First-principles data

* Ir2Cu3Al3 (space group C2/m): r²SCAN mass density 10.40 g/cc, mean nearest-neighbour distance 2.469 angstrom, unit cell dimension a 8.780 angstrom, b 4.034 angstrom, lattice angle β of the conventional cell 111.0 degrees, mean distance d_avg of the 14 nearest atoms from the Ir site 2.764 angstrom
* spinel Co3O4, uniaxial [001] strain of +1.5%: GGA-PBE (remark: doubtful) mass density 6.161 g/cc, mean nearest-neighbour distance 1.893 angstrom, distance from cobalt to the closest atom in its first coordination shell 1.878 angstrom, first-shell Co bond distance (max.) 1.939 angstrom, average transverse strain -0.676 % [experiment: unstrained Co3O4 (spinel, Fd-3m): density = 6.11 g/cm³ (X-ray density)]
* AuPS4 (space group I-4): GGA-PBE mass density 4.111 g/cc, mean nearest-neighbour distance 2.127 angstrom, unit cell dimension a 6.566 angstrom, cell parameter along the c axis 6.674 angstrom, mean distance d_avg of the 4 nearest atoms from the Au site 2.415 angstrom
* FeAu2Ni (space group P4/mmm): GGA-PBE mass density 14.32 g/cc, mean nearest-neighbour distance 2.708 angstrom, unit cell dimension a 2.829 angstrom, cell parameter along the c axis 7.372 angstrom, mean distance d_avg of the 12 nearest atoms from the Au site 2.756 angstrom
* AlBP2 (space group Pmma): rev-vdW-DF2 mass density 2.151 g/cc, mean nearest-neighbour distance 1.970 angstrom, unit cell dimension a 6.956 angstrom, b 3.477 angstrom, cell parameter along the c axis 6.369 angstrom, mean radius of the first coordination shell around the phosphorus site 1.913 angstrom
* Pd: r²SCAN (remark: doubtful) mass density 11.80 g/cc [experiment: density = 11.97 g/cm³ (fcc)]
* cubic NaMgF3: GGA-PBEsol mass density 2.924 g/cc, mean nearest-neighbour distance 2.111 angstrom, unit cell dimension a 3.898 angstrom, mean distance d_avg of the 12 nearest atoms from the Na site 2.756 angstrom [experiment: a = 3.96 Å (cubic perovskite, above 900 C); NaMgF3 (neighborite, Pnma): density = 3.058 g/cm³ (X-ray density)]
* LuInO3 (space group C2/m): GGA-PBE mass density 8.069 g/cc, mean nearest-neighbour distance 2.132 angstrom, unit cell dimension a 12.15 angstrom, b 3.339 angstrom, cell parameter along the c axis 7.131 angstrom, lattice angle β of the conventional cell 106.1 degrees [experiment: LuInO3 (P63cm): density = 8.3 g/cm³]
* Ta2Ti2CN (space group Pm): GGA-PBE mass density 10.13 g/cc, mean nearest-neighbour distance 2.120 angstrom, unit cell dimension a 4.915 angstrom, b 3.073 angstrom, cell parameter along the c axis 5.251 angstrom, lattice angle β of the conventional cell 90.15 degrees
* La2PtAlGe2 (space group Imm2): GGA-PBE mass density 7.563 g/cc, mean nearest-neighbour distance 2.752 angstrom, unit cell dimension a 4.255 angstrom, b 4.367 angstrom, cell parameter along the c axis 15.25 angstrom, mean distance d_avg of the 3 nearest atoms from the Ge site 2.516 angstrom
* ScGa2AlO6 (space group R3): GGA-PBEsol mass density 5.196 g/cc, mean nearest-neighbour distance 1.921 angstrom, unit cell dimension a 5.016 angstrom, cell parameter along the c axis 13.53 angstrom, mean distance d_avg of the 6 nearest atoms from the Ga site 2.010 angstrom
* Au: GGA-PBEsol mass density 19.27 g/cc, mean nearest-neighbour distance 2.885 angstrom, unit cell dimension a 4.080 angstrom, mean distance d_avg of the 12 nearest atoms from the Au site 2.885 angstrom [experiment: density = 19.32 g/cm³ (fcc, 273 K), a = 4.079 Å (fcc, 298 K, X-ray diffraction)]
* TiPd2Hg (space group Fm-3m): GGA-PBEsol mass density 11.95 g/cc, mean nearest-neighbour distance 2.751 angstrom, unit cell dimension a 6.353 angstrom, mean distance d_avg of the 8 nearest atoms from the Hg site 2.751 angstrom
* PbCdSSe (space group Pmm2): GGA-PBE mass density 6.508 g/cc, mean nearest-neighbour distance 2.742 angstrom, unit cell dimension a 4.322 angstrom, b 5.747 angstrom, cell parameter along the c axis 4.424 angstrom, mean distance d_avg of the 6 nearest atoms from the Cd site 3.082 angstrom
* AuGaSeTe (space group P4mm): r²SCAN mass density 7.250 g/cc, mean nearest-neighbour distance 2.647 angstrom, unit cell dimension a 3.666 angstrom, cell parameter along the c axis 8.065 angstrom, mean distance d_avg of the 13 nearest atoms from the Au site 3.470 angstrom
* Ca3TaCAs2 (space group P-6m2): GGA-PBEsol mass density 4.952 g/cc, mean nearest-neighbour distance 2.620 angstrom, unit cell dimension a 3.655 angstrom, cell parameter along the c axis 13.42 angstrom, mean distance d_avg of the 3 nearest atoms from the Ta site 2.110 angstrom
* Co10NiAg (space group P3m1): GGA-PBE mass density 9.092 g/cc, mean nearest-neighbour distance 2.457 angstrom, unit cell dimension a 2.541 angstrom, cell parameter along the c axis 24.69 angstrom, mean distance d_avg of the 12 nearest atoms from the Ag site 2.680 angstrom
* Au3Mg (space group Pm-3m): GGA-PBEsol mass density 15.10 g/cc, mean nearest-neighbour distance 2.881 angstrom, unit cell dimension a 4.075 angstrom, mean distance d_avg of the 12 nearest atoms from the Mg site 2.881 angstrom
* FePtMn6 (space group Cmcm): GGA-PBEsol (remark: doubtful) mass density 10.62 g/cc, mean nearest-neighbour distance 2.464 angstrom, unit cell dimension a 7.097 angstrom, b 10.10 angstrom, cell parameter along the c axis 5.065 angstrom, mean distance d_avg of the 12 nearest atoms from the Mn site 2.523 angstrom
* Ti4S7Se (space group R3m): GGA-PBEsol mass density 3.633 g/cc, mean nearest-neighbour distance 2.396 angstrom, unit cell dimension a 6.865 angstrom, cell parameter along the c axis 16.63 angstrom, mean distance d_avg of the 6 nearest atoms from the Ti site 2.425 angstrom
* PbZrO3 (space group I4/mcm): GGA-PBE mass density 7.966 g/cc, mean nearest-neighbour distance 2.223 angstrom, unit cell dimension a 5.851 angstrom, cell parameter along the c axis 8.437 angstrom, mean distance d_avg of the 12 nearest atoms from the Pb site 2.956 angstrom [experiment: PbZrO3 (Pbam): density = 8.3 g/cm³]
* AgGeN (space group P63mc): GGA-PBE mass density 7.351 g/cc, mean nearest-neighbour distance 2.251 angstrom, unit cell dimension a 3.028 angstrom, cell parameter along the c axis 11.07 angstrom, mean distance d_avg of the 3 nearest atoms from the Ge site 1.939 angstrom
* cubic perovskite BaZrO3: r²SCAN mass density 6.170 g/cc, mean nearest-neighbour distance 2.277 angstrom, unit cell dimension a 4.206 angstrom, mean distance d_avg of the 4 nearest atoms from the Ba site 2.974 angstrom [experiment: density = 6.26 g/cm³ (cubic, theoretical density), a = 4.19 Å]
* PbLa2HfO6 (space group P21/c): DFT-LDA mass density 8.458 g/cc, mean nearest-neighbour distance 2.154 angstrom, unit cell dimension a 5.754 angstrom, b 6.174 angstrom, cell parameter along the c axis 10.08 angstrom, lattice angle β of the conventional cell 123.6 degrees
* Cs2LiIrC6N6 (space group Fm-3m), +2.4% (001) biaxial strain: GGA-PBEsol mass density 3.267 g/cc, mean nearest-neighbour distance 1.615 angstrom, distance from carbon to the closest atom in its first coordination shell 1.172 angstrom, first-shell C bond distance (max.) 1.174 angstrom, perpendicular strain ε⊥ along the (001) normal -1.235 %
* A15 Ta3Au (space group Pm-3n), +1.5% biaxial strain in the (110) plane: GGA-PBEsol mass density 17.46 g/cc, mean nearest-neighbour distance 2.669 angstrom, distance from gold to the closest atom in its first coordination shell 2.882 angstrom, first-shell Au bond distance (max.) 2.927 angstrom, perpendicular strain ε⊥ along the (110) normal -1.516 %
* Sb2O5 (space group I4/mmm): GGA-PBE mass density 4.082 g/cc, mean nearest-neighbour distance 1.917 angstrom, unit cell dimension a 5.334 angstrom, cell parameter along the c axis 9.251 angstrom, mean distance d_avg of the 5 nearest atoms from the Sb site 1.924 angstrom [experiment: Sb2O5 (C2/c): density = 6.7 g/cm³]
* TiGeSe4 (space group P2/m): rVV10 mass density 5.144 g/cc, mean nearest-neighbour distance 2.593 angstrom, unit cell dimension a 5.962 angstrom, b 3.582 angstrom, cell parameter along the c axis 6.597 angstrom, lattice angle β of the conventional cell 90.25 degrees
* InNO4 (space group P3121): r²SCAN mass density 5.367 g/cc, mean nearest-neighbour distance 1.510 angstrom, unit cell dimension a 4.354 angstrom, cell parameter along the c axis 10.90 angstrom, mean distance d_avg of the 4 nearest atoms from the N site 1.375 angstrom
* spinel CdIn2O4 (space group Fd-3m), +2.4% (001) biaxial strain: GGA-PBE mass density 6.534 g/cc, mean nearest-neighbour distance 2.206 angstrom, distance from oxygen to the closest atom in its first coordination shell 2.198 angstrom, first-shell O bond distance (max.) 2.252 angstrom, perpendicular strain ε⊥ along the (001) normal -3.125 % [experiment: unstrained CdIn2O4 (spinel, Fd-3m): density = 6.92 g/cm³ (powder)]
* PtPb4C4Sn (space group P3m1): r²SCAN mass density 10.07 g/cc, mean nearest-neighbour distance 2.314 angstrom, unit cell dimension a 3.695 angstrom, cell parameter along the c axis 16.60 angstrom, mean radius of the first coordination shell around the lead site 2.385 angstrom
* Zr4C3 (space group R-3m): PBE+D3(BJ) mass density 6.533 g/cc, mean nearest-neighbour distance 2.274 angstrom, unit cell dimension a 3.323 angstrom, cell parameter along the c axis 31.97 angstrom, mean radius of the first coordination shell around the zirconium site 2.321 angstrom